At the r2SCAN ΔSCF level, an O atom (neighbours Ga at 1.91 Å (which has 4 O), Zn at 1.92 Å (4 O), Ga at 1.94 Å (4 O), Zn at 2.43 Å (4 O); 2.71 Å from the defect) at an O vacancy (charge +2; the missing O was bonded to 2 In and 2 Zn; nearest metals In at 2.0 Å, Zn at 2.2 Å, Zn at 2.3 Å, Ga at 3.4 Å and Ga at 3.8 Å) in amorphous InGaZnO$_4$ with a low mass density of 5.24 g cm⁻³ (remark: not checked against measurements; a learned potential made the glass; includes a lasting rearrangement of the glass; without the cell's charged background, about 0.2 eV higher per unit of positive charge) shows a core-level O 1s binding-energy shift (relative to its element's mean in the defect-free film) of 0.81 eV.
According to PBEsol ΔSCF on r2SCAN geometries, a Pt interstitial defect (Pt$_{\mathrm{i}}$) in α-quartz silica (P3$_2$21, trigonal) (charge 0, atom: O with 2 Si at 1.67 to 1.68 Å and 1 Pt at 2.07 Å, 2.1 Å from the defect) (remark: such values missed their lab check) has a core-level O 1s binding-energy shift (relative to the perfect crystal) of 1.14 eV.